Computed values

compound & symmetry & method & plasma energy [eV] & rms electron group velocity at E$_F$ [×10⁵ m/s] & product of electrical resistivity ρ and carrier mean free path λ [×10⁻¹⁶ Ω m²] & lowest plasma frequency ω$_p$ [eV] & maximum plasma frequency [eV] & ρλ product along the best axis [×10⁻¹⁶ Ω m²] \\
\hline
Hf$_2$Ga$_2$Al & C2/m, monoclinic & DFT (r2SCAN) & 3.44 & 4.45 & 19.6 & 2.70 & 4.23 & 13.5 \\
Ba$_3$CoN$_2$F & P4/mmm, tetragonal & DFT (r2SCAN) & 1.80 & 2.81 & 48.4 & 0.92 & 2.10 & 35.2 \\
MgRhPt & Imma & DFT (r2SCAN) & 5.00 & 5.69 & 12.2 & 4.88 & 5.10 & 11.8 \\
Mg$_2$IrGe$_2$ & C2/m, monoclinic & DFT (r2SCAN) & 4.81 & 7.58 & 16.8 & 3.54 & 5.87 & 11.8 \\
TiTa$_5$Nb$_6$ & Immm, orthorhombic & DFT (r2SCAN) & 6.81 & 4.63 & 5.29 & 6.17 & 7.42 & 4.37 \\
Sc$_2$PtSb & Amm2, orthorhombic & DFT (r2SCAN) & 3.21 & 4.76 & 24.1 & 2.13 & 4.36 & 14.0 \\
LaMg$_9$Pt$_2$ & I4$_1$/amd, tetragonal & DFT (r2SCAN) & 2.83 & 3.35 & 23.3 & 2.49 & 2.98 & 21.4 \\
GdCoSi & P4/nmm, tetragonal & DFT (r2SCAN) & 2.85 & 3.20 & 20.8 & 1.92 & 3.21 & 16.6 \\